DFT results

Calculations on a neutral Ni antisite on the P site (Ni_P) in Ni2P2Sc in P-3m1 (supercell size: 30 atoms) with r²SCAN yield an average outward displacement of the defect's nearest neighbors of 0.113 Å and a maximum host-atom displacement Δr_max of 0.120 Å. With r²SCAN, we obtain for a neutral vacant Y site (Va_Y) (site 3 of 3) in SrY3Zn4 in P4/mmm (supercell size: 32 atoms) an average outward displacement of the defect's nearest neighbors of -0.352 Å and a maximum host-atom displacement Δr_max of 0.771 Å. With r²SCAN, we obtain for a neutral Pt antisite on the Al site (Pt_Al) in Al4PtSi in P4/mmm (supercell size: 24 atoms) an average outward displacement of the defect's nearest neighbors of -0.030 Å and a maximum host-atom displacement Δr_max of 0.166 Å. Calculations on a neutral vacant C site (Va_C) (site 1 of 8) in C8Si7Ti in Cm (supercell size: 32 atoms) with r²SCAN yield an average outward displacement of the defect's nearest neighbors of 0.061 Å and a maximum host-atom displacement Δr_max of 0.120 Å. With r2SCAN+D3(BJ), we obtain for a neutral V vacancy (7-fold site) in V2Se3 in C2/m (30-atom cell) (remark: doubtful) an average outward displacement of the defect's nearest neighbors of 0.053 Å and a maximum host-atom displacement Δr_max of 0.312 Å. Calculations on a neutral vacant N site (Va_N) (site 4 of 6) in AlInN6Sc4 in Pmm2 (supercell size: 48 atoms) with r²SCAN yield an average outward displacement of the defect's nearest neighbors of 0.040 Å and a maximum host-atom displacement Δr_max of 0.129 Å. With r²SCAN, we obtain for a neutral Bi antisite on the In site (Bi_In) in BiIn2Mg in P4/mmm (supercell size: 32 atoms) an average outward displacement of the defect's nearest neighbors of 0.076 Å and a maximum host-atom displacement Δr_max of 0.176 Å. With r²SCAN, we obtain for a neutral vacant Sc site (Va_Sc) (9-fold site) in AuRh2Sc5 in Fmmm (supercell size: 32 atoms) an average outward displacement of the defect's nearest neighbors of -0.097 Å and a maximum host-atom displacement Δr_max of 0.569 Å. Calculations on a neutral vacant O site (Va_O) (site 2 of 3) in O5Y2Zr in C2/c (supercell size: 32 atoms) with HSE yield an average outward displacement of the defect's nearest neighbors of 0.017 Å and a maximum host-atom displacement Δr_max of 0.044 Å. Calculations on a neutral Bi-on-Nb antisite in Bi3NbO7 in C2221 (44-atom cell) with r²SCAN yield an average outward displacement of the defect's nearest neighbors of 0.093 Å and a maximum host-atom displacement Δr_max of 0.227 Å. Calculations on a neutral vacant Sn site (Va_Sn) in SnZn2Zr5 in Fmmm (supercell size: 32 atoms) with GGA-PBEsol yield an average outward displacement of the defect's nearest neighbors of -0.061 Å and a maximum host-atom displacement Δr_max of 0.196 Å. Calculations on a neutral vacant Br site (Va_Br) (2-fold site) in Br4RbSTa in C2 (supercell size: 28 atoms) with r2SCAN+D3(BJ) yield an average outward displacement of the defect's nearest neighbors of 0.210 Å and a maximum host-atom displacement Δr_max of 0.427 Å. Calculations on a neutral O vacancy in Sc3GaO in Pm-3m (40-atom cell) with r²SCAN yield an average outward displacement of the defect's nearest neighbors of -0.009 Å and a maximum host-atom displacement Δr_max of 0.009 Å. Calculations on a neutral vacant Pt site (Va_Pt) in MoPtRh in I4mm (supercell size: 27 atoms) with r²SCAN yield an average outward displacement of the defect's nearest neighbors of -0.022 Å and a maximum host-atom displacement Δr_max of 0.066 Å. Calculations on a neutral Mo vacancy (site 3 of 3) in NbMo3S2Se6 in P3m1 (36-atom cell) with r2SCAN+rVV10 yield an average outward displacement of the defect's nearest neighbors of 0.094 Å and a maximum host-atom displacement Δr_max of 0.255 Å. With r²SCAN, we obtain for a neutral vacant Y site (Va_Y) (site 1 of 2) in N2ScY in Pmmm (supercell size: 24 atoms) an average outward displacement of the defect's nearest neighbors of 0.141 Å and a maximum host-atom displacement Δr_max of 0.166 Å.